RbNaO (P4/nmm) by r²SCAN -> formation energy per atom -1.21 eV atom⁻¹
MoGe2 (P6222), no spin by r²SCAN -> formation energy per atom -0.05 eV atom⁻¹
KNaTa2O6 (Fm-3m, #225) by r²SCAN -> formation energy per atom -2.90 eV atom⁻¹
CsCuThSeS2 (Cmcm, #63) by r²SCAN -> formation energy per atom -1.66 eV atom⁻¹
Nb2WB2 (P4/mbm) by r²SCAN -> formation energy per atom -0.69 eV atom⁻¹
ordered Ge0.75Si0.25O2 (I-42m, #121) by r²SCAN -> formation energy per atom -1.91 eV atom⁻¹
AcWN3 (R3c) by HSE06 -> formation energy per atom -1.00 eV atom⁻¹
FrRbS (Pnma, #62) by rev-vdW-DF2 -> formation energy per atom -1.08 eV atom⁻¹
W8Sb16O47Se (P1, #1) by r²SCANh -> formation energy per atom -1.75 eV atom⁻¹
InSbO3 (Pnma) by HSE06+D3 -> formation energy per atom -1.41 eV atom⁻¹
Hf5Ge2Si3O20 (I4_1/amd, #141) by r²SCAN -> formation energy per atom -3.19 eV atom⁻¹
SnGe2Si (R3) by HSE06 -> formation energy per atom 0.26 eV atom⁻¹
NaTi2Nb2N5 (C2/m, #12) by r²SCAN -> formation energy per atom -1.38 eV atom⁻¹
La3Co4Si4I (I-4m2, #119) by r²SCAN -> formation energy per atom -0.79 eV atom⁻¹
NdRuSi (P4/nmm, #129) by r²SCAN+rVV10 -> formation energy per atom -0.83 eV atom⁻¹
Ca7Mg2Te4Se5 (R-3m, #166) by r²SCAN -> formation energy per atom -1.82 eV atom⁻¹